With r2SCAN+rVV10//rev-vdW-DF2, we obtain for OH adsorbed on Ir(211) with an F precoverage of 14.6 nm⁻² (surface cell area 1.09 nm²) (remark: the same calculation in rev-vdW-DF2 missed its lab check on clean surfaces; the layer rearranges into a higher form than its reference, and a lower one may exist; the layer has a lower arrangement that the search missed) a formation energy (against H2O(g) and H2(g)) of 0.07 eV and a change in adsorption energy from the clean surface (positive if weaker) of 0.89 eV. With HISS, we obtain for interstitial O atom in the vicinity of the a-HfO2/a-InGaZn4O7 interface (0.1 Å into the amorphous InGaZn4O7 from interface 2, bonded to 2 O at charge +2, bonded to 1 Ga + 1 Hf + 1 Zn at charge -2, Fermi level at the VBM of amorphous InGaZn4O7, against O2 molecules) (remark: one site in one model; not converged with the cell's size; not checked against measurements) a formation energy (charge -2) of 5.19 eV. With optB88-vdW//rev-vdW-DF2, we obtain for NH2NH* on Rh(211) with C5H5 preadsorbed at 1.7 nm⁻² (surface cell area 1.78 nm²) (remark: the same calculation in rev-vdW-DF2 missed its lab check on clean surfaces; the search may have missed a lower arrangement of the layer) a formation energy (against NH3(g) and H2(g)) of 0.51 eV. Calculations on Mo* on Si-terminated Mo3Si(110) pre-covered with 17.7 Si nm⁻² (surface cell area 1.35 nm²) with rev-vdW-DF2 (remark: this method missed its lab check on clean surfaces; the surface itself rearranges; an adsorbed state may be short-lived; the search may have missed a lower arrangement of the layer) yield a formation energy (against Mo(s)) of 0.54 eV and a change in adsorption energy from the clean surface (positive if weaker) of -0.65 eV. With r²SCAN, we obtain for the La_Si defect near the polar-face SiO2/4H-SiC interface (3.0 Å into the amorphous SiO2 from interface 2, the C face, (000-1), of 4H-SiC against SiO2, at a site bonded to 1 C + 3 O, Fermi level at the VBM of 4H-SiC, against double hcp La and Si) (remark: one site in one model; includes a wider rearrangement of the stack; not converged with the cell's size; not checked against measurements) a formation energy (charge +1) of -0.22 eV.